Simulation summary

* SrRh2P2 in I4/mmm: the learned potential PET-MAD, at its own relaxed structure and not DFT's volume in a learned potential, at its own relaxed structure 18.79 Å³ per atom, formation energy in a learned potential, at its own relaxed structures -1.060 eV per atom, energy above rivals in a learned potential, at its own relaxed structures 40 meV per atom